Task: estimate the r2SCAN+U result for the (100) face of Fe4O(PO4)2 in P2_1/c (Fe termination above O, O, FeO2, FeO2P, P, O and FeO).
Answer: sphere-integrated magnetisation of the outermost iron atoms 3.25 μB